Calculated properties

According to r2SCAN, Ba₄IrAg intermetallic (space group C2/c) has an elastic constant (C11) of 31.2 GPa, an elastic constant (C12) of 8.8 GPa, an elastic constant (C13) of 17.1 GPa, an elastic constant (C22) of 24.0 GPa, an elastic constant (C23) of 2.3 GPa and an elastic constant (C33) of 27.8 GPa.